First-principles data

| formula | symmetry | case | method | remark | result |
|---|---|---|---|---|---|
| an O vacancy with added 2 H near the interface of amorphous La2O3 on amorphous SiO2 | - | 1.6 Å into the amorphous SiO2 from interface 1 | DFT-HSE06 | one site in one model; the defect moves or rebonds away from this site; the passivant doesn't stay bonded at the defect; an unsure charge correction; its depth differs with its charge; not checked against measurements | Eb (positive = bound) vs. 2 isolated interstitial H atoms 3.5 Å into a-SiO2, EF at the VBM of a-La2O3 1.15 eV |
| interstitial O near the interface of HfO2/SiO2 on Si(001) | - | 0.1 Å into the amorphous SiO2 from interface 2, the first interface of SiO2 with HfO2, bonded to 1 Hf + 1 O + 1 Si at charge 0, bonded to 1 Hf + 1 Si at charge -2, Fermi level at the VBM of Si, against O2 molecules | DFT-r2SCAN | one site in one model; not checked against measurements | formation energy (q = 0) 0.95 eV |
| reaction AlH2(iPr-amd)* → AlH(iPr-amd)* + H* on Al/Cu-terminated θ-CuAl2(101) | - | iPr-amd: N,N'-diisopropylacetamidinate | rev-vdW-DF2 | - | TS Al···H distance (bond cleavage) 3.46 Å; magnitude of the TS imaginary frequency with the slab atoms held fixed 256 cm⁻¹; transition-state net Bader charge of the adsorbate -0.33 e; change in forward activation energy on including zero-point energy -0.03 eV |
| bare (110)-oriented Cu | - | band of the symmetric Cu-O stretch of O bonded to two Cu and Mo (one mode per cell) at the reacting site after the step MoO2Cl2 → MoO2Cl* + Cl*, cell area 1.1 nm² | r2SCAN+rVV10 | such values missed their lab check in r2SCAN+rVV10; the product may have lower forms | vibrational frequency in the harmonic approximation 320 cm⁻¹ |
| pristine am-Al2O3 surface | - | surface Al atom (bonded to 4 O; 2.4 Å below the adsorbate-free surface's top heavy atom) beside reacted InMe3 (split into C2H6In (on O) and CH3 (on Al)), coverage = 0.90/nm2 | HSE06 ΔSCF on r2SCAN+rVV10 geometries | its lab check passed, but had no case like this; one small patch, and a learned potential made the glass; other products may be lower | binding energy offset of the aluminum 2p3/2 photoemission peak from the substrate's own peak 0.34 eV |
| interstitially incorporated Y in amorphous W2C | - | inserted into the largest voids, then relaxed, average over sites | DFT-r2SCAN | a learned potential made the glass | Bader effective charge of Y at its stable site, positive for electron loss 1.57 e; VB(Y), relaxed site 12.7 Å3; magnetic moment of Y at its equilibrium site 0 μB; shortest interatomic distance from Y after relaxation 2.29 Å |
| adsorbate-free Al (111) facet | - | N atom (bonded to 2 C and Zr, and to Al of the surface; one of 2 alike) of intact adsorbed ZrCp(NMe2)3, coverage = 0.91/nm2 | PBEsol ΔSCF on r2SCAN+rVV10 geometries | its lab check passed, but had no case like this; partly dissociated, with a bond stretched by over 18% | EB(N 1s) (EF = 0, calibrated to one experimental line) 398.75 eV |
| substitutional Rh atom in the topmost atomic layer of the stepped Mo(321) surface | - | - | BEEF-vdW on rescaled rev-vdW-DF2 geometries | the same calculation in rev-vdW-DF2 missed its lab check on pure metals | E_sub (Rh replacing Mo, solid Rh and Mo as references) -0.78 eV; segregation energy E_seg with respect to the same type of site at a depth of 4.0 Å (negative if this site is favoured) -1.25 eV |
| the aqueous cleavage of the Ti-N bond of Ti(OOH)(OH)2-NHTi(OH)3 (a cluster model of titanium nitride in peroxide) by HF2⁻ | - | 3 further explicit waters, etchant at 1 mol/L, a path on which the metal first binds the new group | LC-ωPBE-D3(BJ)/SMD//B3LYP-D4 | this method missed its lab check; includes the metal's uptake of water; the metal may hold too few waters; forms with a further bridge, which can be much lower, were left out | complexation free energy at 25 °C (reactant complex minus separated reactants) -3.6 kJ/mol; G_rel of the 1st TS (forming Ti–F bond, 25 °C, zero at separated reactants) 5.9 kJ/mol; Gibbs free energy change from the separated reactants to the bond-intact intermediate bearing a new non-water ligand on the metal center at 25 °C -41.7 kJ/mol; relative free energy of the product complex (PC) at 25 °C, with the sum of the isolated reactants set to zero -108.3 kJ/mol |
| substitutional Hf on an Al site near the amorphous HfO2/amorphous Al2O3 interface | - | 5-coordinated site (all O) in amorphous Al2O3, 5.1 Å away from interface 1 | DFT-HSE06 | one site in one model | total spin moment in charge state +1 0.00 μB; shortest bond distance from the Hf atom, to a neighbouring O, charge state +1 1.912 Å; IAO charge of the Hf atom, charge state +1 1.66 e |
| elementary step SiH3CH3* → SiH2CH3* + H* on RuSi(110) (CsCl structure, Ru/Si termination) precovered with 7.2 Cl nm⁻² | - | surface cell area 0.97 nm² | RPBE//rev-vdW-DF2 | the layer rearranges into a higher form than its reference, and a lower one may exist; the surface itself rearranges; the reactant is unbound in this method, so this means little | activation energy from the adsorbed reactant 0.45 eV |
| interstitial hydrogen in amorphous indium gallium zinc oxide (In:Ga:Zn = 5:1:3) | - | mean across samples | HISS + transition-state theory with r2SCAN prefactors | a learned potential made the glass; the activation energy is too high, to judge by measurements | log10(D [cm²/s]) (q = +1, T = 100 °C) -20.0; log10(D [cm²/s]) (q = +1, T = 200 °C) -16.0; log10(D [cm²/s]) (q = +1, T = 300 °C) -13.4; log10(D [cm²/s]) (q = +1, T = 400 °C) -11.6 |
| adsorbate-free Co (0001) facet | - | Si atom (bonded to H and 3 N) of intact adsorbed SiH(NMe2)3, coverage = 1.19/nm2 | r2SCAN ΔSCF on r2SCAN+rVV10 geometries | its lab check passed, but had no case like this; at best metastable, as a reacted form is lower | EB(Si 2p3/2) (EF = 0, calibrated to one experimental line) 101.22 eV |
| ordered Hf0.5Zr0.5O2 | Pc | Mn_Hf, polar orthorhombic phase, Hf and Zr in alternate (001) planes, charge 0, spin 3/2, about C1 symmetry, nucleus: O with 1 Mn at 2.05 Å, 2 Zr at 2.15 to 2.41 Å and 1 Hf at 2.29 Å, 2.05 Å from the atom with the most spin | DD-PBE0 on HSE06 geometries | - | isotropic hyperfine interaction with the oxygen-17 nucleus 1.01 MHz; anisotropic ¹⁷O hyperfine coupling constant b (A∥ = a + 2b) 2.46 MHz; eQV_zz/h at the ¹⁷O nucleus -3.20 MHz; net unpaired spin inside the atomic Voronoi polyhedron -0.018 electrons |
| an N vacancy near the interface of pseudomorphic Al0.5Ga0.5N on GaN(0001) | - | 6.1 Å into the GaN from interface 2, the N face, (000-1), of GaN against Al0.5Ga0.5N, at a site bonded to 4 Ga | TASK | one site in one model; shallow levels aren't counted | equilibrium charge state with EF = E_VBM of GaN 1 e; q(EF = E_CBM), GaN -1 e |
| H interstitial close to the Ge(001)/Al2O3 interface | - | 0.7 Å into the amorphous Al2O3 from interface 1, the upper (001) face of Ge against Al2O3, bonded to 1 O at charge +1, bonded to 1 O at charge -1 | TASK | one site in one model; one charge is only metastable; includes a wider rearrangement of the stack; the H stays a proton, with its electrons on the stack's own atoms; its depth differs with its charge; the same calculation in HSE06 missed its lab check | Fermi energy relative to the Ge VBM at which charge states +1 and 0 are equally stable 2.07 eV; Fermi energy relative to the Ge VBM at which charge states 0 and -1 are equally stable -1.13 eV |